ordered InP0.5Sb0.5 (P-4m2); PET-MAD-S 1.6 (machine-learned potential); lowest zone-center optical phonon frequency (negative if imaginary): 55.58 cm-1
WZ aluminium arsenide, -1% biaxial strain in the (10-10) plane; SevenNet-l3i5+D3(BJ) (machine-learned potential); lowest zone-center optical phonon frequency (negative if imaginary): 69.83 cm-1
Sc2InN3 (Immm), -1.2% biaxial strain in the (001) plane; PET-OMAD-S (machine-learned potential); lowest zone-center optical phonon frequency (negative if imaginary): 144.5 cm-1
Sr2ScMnO5F (Pmmm); MACE-MPA-0 (machine-learned potential) (remark: not the ground state); lowest zone-center optical phonon frequency (negative if imaginary): -65.07 cm-1